Formula & Space group & System & Theory & Result \\
\hline
SrZnAg & No. 187 & - & rSCAN & N(E) within ~0.2 eV of E$_{F}$ 0.554 states/eV per atom; average band velocity magnitude at E$_{F}$ 6.548 10⁵ m/s \\
Ca$_{4}$Cu$_{3}$AuGa$_{2}$ & No. 8 & - & r2SCAN meta-GGA & N(E) within ~0.2 eV of E$_{F}$ 0.455 states/eV per atom \\
Ag2CdPbS2Se2 & Fmm2 & +3.6% shear strain between [100] and [010] & MS2 & N(E) within ~0.2 eV of E$_{F}$ 0.089 states/eV per atom \\
TaTiW & No. 74 & - & vdW-DF3-opt2 & N(E) within ~0.2 eV of E$_{F}$ 0.969 states/eV per atom \\
Pt$_{3}$SSe$_{3}$Te$_{2}$ & No. 156 & - & rVV10 & N(E) within ~0.2 eV of E$_{F}$ 0.350 states/eV per atom; VRH shear modulus G 25.95 GPa; VRH-averaged elastic modulus E 66.33 GPa; elastic modulus C$_{11}$ 144.6 GPa; elastic modulus C$_{12}$ 49.82 GPa; elastic modulus C$_{13}$ 35.38 GPa \\
ScAu5Si & P4/mmm & - & DFT (PBEsol) & N(E) within ~0.2 eV of E$_{F}$ 0.467 states/eV per atom \\
Co$_{2}$PdPt$_{5}$ & No. 139 & uniaxial strain ε = -1.2% along [001] & AM05 & N(E) within ~0.2 eV of E$_{F}$ 1.455 states/eV per atom; spin polarisation of the electronic states near the Fermi level -48.33 %; max. atomic spin moment m$_{s}$ 1.948 μ_B \\
Nb$_{4}$Au & No. 69 & - & DFT-LDA & N(E) within ~0.2 eV of E$_{F}$ 0.913 states/eV per atom \\
Mn$_{2}$FeSn & No. 216 & - & optB88-vdW & N(E) within ~0.2 eV of E$_{F}$ 1.302 states/eV per atom; average band velocity magnitude at E$_{F}$ 1.824 10⁵ m/s; spin polarisation of the electronic states near the Fermi level -27.03 %; max. atomic spin moment m$_{s}$ 2.839 μ_B \\
Ba$_{2}$ZrTaO$_{6}$ & No. 225 & at the lattice parameters of Ba$_{2}$TiTaO$_{6}$ & DFT (PBEsol) & N(E) within ~0.2 eV of E$_{F}$ 0.172 states/eV per atom \\
MgZr$_{2}$Rh & No. 99 & under 6 GPa & LDA (VWN) & N(E) within ~0.2 eV of E$_{F}$ 0.490 states/eV per atom; average band velocity magnitude at E$_{F}$ 4.060 10⁵ m/s \\
gold difluoride & No. 64 & +2% strain along [001], no Poisson relaxation & HISS & N(E) within ~0.2 eV of E$_{F}$ 0.305 states/eV per atom \\